DFT results

At the DFT-r2SCAN level, PuPoO4 (I4_1/amd) shows a ΔE to next VB (same spin) of 0.14 eV.

At the r²SCAN+U level, Ac2NiRhO6 (P2_1/c) shows a ΔE to next VB (same spin) of 0.00 eV.

At the DFT-r2SCAN level, Sr2ZnRhO6 (R-3) shows a ΔE to next VB (same spin) of 0.09 eV.

According to r²SCAN+U, TlVW2O8 (P-3m1) has a ΔE to next VB (same spin) of 0.05 eV.

At the DFT-r2SCAN level, TlSc2PuO8 (Cmmm) shows a ΔE to next VB (same spin) of 0.25 eV.

According to r²SCAN+U, CrO (Cccm) has a ΔE to next VB (same spin) of 0.42 eV.

According to r²SCAN+U, Li5FeSi2O8 (C2) has a ΔE to next VB (same spin) of 0.01 eV.

According to r²SCAN+U+rVV10, Zn2CoCl6 (C2/c) has a ΔE to next VB (same spin) of 0.06 eV.

According to r²SCAN+U+rVV10, TlBiMnBr6 (P-31c) has a ΔE to next VB (same spin) of 0.16 eV.

At the r²SCAN+U level, BaVF4 (Cmcm) shows a ΔE to next VB (same spin) of 0.00 eV.

At the r²SCAN+rVV10 level, Rb2NpI2Cl4 (C2/m) shows a ΔE to next VB (same spin) of 0.12 eV.

At the r²SCAN+U level, Ba2CrTaO6 (Fm-3m) shows a ΔE to next VB (same spin) of 0.25 eV.